Simulation summary

IrCu4Al5 in C2/m
functional: HISS
calculated electronic band gap: 0.0 eV

Al1 Au1 in P21/m, uniaxial [001] strain of +1.5%
functional: rev-vdW-DF2
calculated electronic band gap: 0.0 eV
lab value: unstrained Al1 Au1 (monoclinic B31, P21/m): band gap = 0 eV (metallic, no gap)

P4 V1 in C2/c, (100) plane strained biaxially by +1.5%
functional: PBEsol+DMFT
calculated electronic band gap: 0.0 eV

As1 Au1 Sr1 in P-6m2, (0001) plane strained biaxially by +1.6%
functional: hybrid DFT (HSE06)
calculated electronic band gap: 0.0 eV